Calculations on a Ru atom occupying a Ti lattice site in rutile TiO₂ in P4₂/mnm, #136 (charge +2, spin 1, about C2 symmetry, nucleus: Ti with 6 O at 1.83 to 2.12 Å, 3.04 Å from the atom with the most spin, mean of 2 alike) with HSE (remark: hardly checked against measurements for such a metal) yield an A_iso(⁴⁷Ti) of -5.12 MHz and an axial component of the ⁴⁷Ti hyperfine tensor, (A∥ − a_iso)/2 of -0.75 MHz.